Calculated properties

With SevenNet-l3i5 (machine-learned potential), we obtain for α′-Ag3In (Pm-3m) (+1.5% biaxial strain in the (110) plane, other dimensions held) (remark: without LO-TO splitting) a highest optical phonon frequency at Γ of 118 cm-1. Calculations on wurtzite AlN (P63mc) (+2.4% uniaxial strain along [11-20]) with GGA-PBE yield a mean strain normal to the load axis of -0.603 %.